Relaxed structures from a DFT study of the gas-phase protolysis WH3Br2 + H2 → WH4Br + HBr

They can include metastable forms and fragments. Learned potentials proposed many of the starting structures.

The products' complex (2 Br, 5 H and 1 W atoms, doublet), relaxed in ωB97X-D3(BJ):
8
pbc="F F F"
W -0.03 0.736 0.082
Br 0.247 -1.88 0.762
Br 0.012 3.104 -0.156
H -0.457 -0.097 -1.307
H 1.377 0.12 -0.651
H -1.572 0.1 -0.069
H 0.973 -2.445 -0.327
H -0.55 0.362 1.666
